Crystal, Space group, System, Functional, Minimum optical phonon frequency ω_min at the Γ point (imaginary modes negative) [1/cm]
ZnCdS2, "P3m1, No. 156", -, DFT-PBEsol, 56.55
Sn2CS, "P63/mmc, No. 194", -, PET-OMAD-S (machine-learned potential), 21.03
Al2NP, P3m1, "+1% biaxial strain in the (0001) plane, other dimensions held", DFT (LDA), 149.3
TaCu3As2I2, "Cmm2, No. 35", -, DFT-PBEsol, 55.28
bismuth tellurium chloride, -, free-standing 2D crystal, SevenNet-0 (machine-learned potential), 58.44
InYN2, "R-3m, No. 166", -, PET-OMat-S (machine-learned potential), 79.86
LaTe3, -, "sheet, on the lattice of ThTe3", DFT-PBEsol, -26.35
α-tungstia, "P4/nmm, No. 129", "+3% [110] uniaxial strain, lateral dimensions fixed", PET-MAD-S 1.6 (machine-learned potential), -285.4
VNbN2, "Pmm2, No. 25", +1.6% (001) biaxial strain, SevenNet-l3i5 (machine-learned potential), -101.5
Mg2Zn2SeTe3, Pmm2, -, DFT-PBE, 48.42
Ga2SiTe, "P3m1, No. 156", -, PBE+D4, 39.19
NbTaC2, "P4/mmm, No. 123", -, DFT-PBEsol, 181.3